According to r²SCAN+rVV10, a neutral vacant sulfur site (VS) in stibnite antimony trisulfide in Pnma (site 4c at 0.05 0.25 0.62, S-rich) has a defect formation enthalpy ΔH_f of 1.7 eV.

According to r²SCAN+U, a neutral Mo vacancy in wolframite-type NiMoO4 in P2/c (Mo-rich) has a defect formation enthalpy ΔH_f of 11.5 eV.

At the r²SCAN level, a neutral vacant sulfur site (VS) in spinel Rh2CoS4 (S-rich) shows a defect formation enthalpy ΔH_f of 3.0 eV.

At the r²SCAN level, a neutral vacant zinc site (VZn) in hexagonal Zn3YP3 in P63/mmc (site 4f at 1/3 2/3 0.63, Zn-rich) shows a defect formation enthalpy ΔH_f of 1.2 eV.

According to r²SCAN+rVV10, a neutral vacant tellurium site (VTe) in tetragonal ordered Mg0.5Cd0.5Te in P-4m2 (Te-rich) has a defect formation enthalpy ΔH_f of 3.2 eV.

According to r²SCAN, a neutral vacant lanthanum site (VLa) in hexagonal In5RhLa3 in P-62m (La-rich) has a defect formation enthalpy ΔH_f of 3.5 eV.

At the r²SCAN+rVV10 level, a neutral S vacancy in In4Se3S in P63mc (S-rich) shows a defect formation enthalpy ΔH_f of 2.8 eV.

At the r²SCAN+U level, a neutral vacant oxygen site (VO) in low-temperature orthorhombic NiLa2O4 (site 8e at 0.25 0.49 0.25, O-rich) shows a defect formation enthalpy ΔH_f of 5.1 eV.

According to r²SCAN, a neutral vacant zirconium site (VZr) in WC-type zirconium monotelluride (Zr-rich) has a defect formation enthalpy ΔH_f of 1.9 eV.

At the r²SCAN level, a neutral Y vacancy in YFe2B2 in I4/mmm (Y-rich) shows a defect formation enthalpy ΔH_f of 4.4 eV.

At the r²SCAN level, a neutral vacant oxygen site (VO) in trigonal SrGeTeO6 in P312 (O-rich) shows a defect formation enthalpy ΔH_f of 3.1 eV.

At the r²SCAN level, a neutral vacant oxygen site (VO) in monoclinic gadolinium oxyorthosilicate (Gd2SiO5) in C2/c (site 8f at 0.2 0.14 0.67, O-rich) shows a defect formation enthalpy ΔH_f of 6.1 eV.